When *NH3 → *NH2 + *H on CH2CHCH2*-precovered Ir(111), 2.9 CH2CHCH2* nm⁻² (1.03 nm² cell) is calculated with harmonic transition-state theory on RPBE//rev-vdW-DF2, the log10 of the backward rate constant in s⁻¹ (300 °C, per site at unit coverages) is 5.5 and the log10 of the reaction probability per collision from the gas (300 °C, if the layer doesn't block it) is -13.3.

We ran rev-vdW-DF2 on solid Gd(C5HMe4)3 (C5HMe4 has SMILES Cc1c(C)c(C)[cH-]c1C) (molecular crystal, space group R-3, 2 formula units per primitive cell, hypothetical packing copied from the Y analogue) and found that its mean Gd-C bond length is 2.737 Å, its shortest intermolecular C-H contact is 2.69 Å, its shortest intermolecular H-H contact is 2.20 Å and its shortest intermolecular C-C contact is 3.55 Å.

When Re_i migration in Mo2C (molybdenum hemicarbide) (Pbcn) (axes a < c < b) is calculated with RPBE on r2SCAN geometries (remark: not checked against measurements), the migration barrier (along [001]) is 0.58 eV, the migration barrier (in all three dimensions) is 0.89 eV, the solution energy at the highest saddle (against bulk Re) is 6.63 eV, the energy of the true interstitial above the lowest form, where it takes a host atom's site is 0.13 eV and the migration barrier as a true interstitial, never resting on a host atom's site is 0.45 eV.

When the TS of the oxidative addition PtCl2(CO)(g) + H2S(g) → PtH(SH)Cl2(CO)(g) (singlet path) is calculated with ωB97X-D3(BJ), the magnitude of the imaginary frequency is 514 cm-1, the C-S distance (additional bond between the two reactants) is 4.25 Å, the C-S Mayer bond order (additional bond between the two reactants) is 0.14 and the total Hirshfeld charge on the first reactant's atoms is 0.00 e.

We ran r2SCAN+rVV10 on the band of the skeletal bend at C bonded to three C and N (mixed with the rock of CH3 bonded to C; the 2nd highest in wavenumber of 3 such; one mode per cell) at the reacting site before the step O-SiH2(NHtBu)* + H2O → O-SiH2(OH)* + tBuNH2 (earlier: SiH2(NHtBu)2 binds at O-H and loses NHtBu as tBuNH2) on amorphous InGaZnO4 with a surface OH density of 6.9 nm⁻² (1.2 nm² cell) (remark: not checked against measurements; one small patch, and a learned potential made the glass) and found that its infrared intensity (per cell, field normal to the surface) is 0.0 km/mol.

We ran r2SCAN on HSE06 geometries on a N–Ca defect pair (NO–CaHf) in m-hafnium(IV) oxide (charge +1, spin 1, on the O site with 3 Hf at a mean 2.08 Å, about C1 symmetry, nucleus: Ca with 6 O at 2.14 to 2.43 Å and 1 N at 2.37 Å, part of the defect, 2.37 Å from the atom with the most spin) (remark: the isotropic part lacks core polarization) and found that its isotropic ⁴³Ca hyperfine coupling a is -0.03 MHz and its axial ⁴³Ca hyperfine coupling b (A∥ = a + 2b) is -0.91 MHz.

When the reaction Cu(acac)2(g) + CH3CH2OH(g) → Cu(s) + 2 Hacac(g) + CH3CHO(g) (Hacac: acetylacetone (enol), acac: acetylacetonate) is calculated with r2SCAN+rVV10//rev-vdW-DF2 (remark: this method missed its lab check, putting depositions too far uphill), the electronic reaction energy is 0.00 eV, the reaction free energy with each gas at 1 bar (200 °C) is -0.96 eV, the reaction free energy with each gas at 1 bar (300 °C) is -1.12 eV and the reaction free energy with each gas at 1 bar (400 °C) is -1.28 eV.

When interstitial H near the interface of Hf0.5Zr0.5O2/SiO2 on Si(001) (0.7 Å into the amorphous SiO2 from interface 1, the upper (001) face of Si against SiO2, bonded to 2 Si at charge +1, bonded to 1 Si at charge -1, Fermi level at the VBM of Si, against H2 molecules) is calculated with DFT-r2SCAN (remark: one site in one model; its rebonding leaves an atom further out short of a bond; not checked against measurements), the formation energy (charge 0) is 1.23 eV.